First-principles data

HISS predicts that N on Si's site near the interface of pseudomorphic Si0.75Ge0.25 on Si(001) (7.9 Å into the Si0.75Ge0.25 from interface 1, at a site bonded to 1 Ge + 3 Si, Fermi level at the VBM of Si0.75Ge0.25, against N2 molecules and Si) (remark: one site in one model; not checked against measurements) has an E_f (q = +1) of 1.61 eV, an E_f (q = 0) of 1.80 eV and an E_f (q = -1) of 2.64 eV.

PBEsol gives rock salt GaN with Zn on 8.33% of the cation sites and Sn on 8.33% of the cation sites (stress-free, one quasi-random Ga40Zn4Sn4N48 cell) (remark: not checked against measurements) a lattice parameter a of 4.266 Å.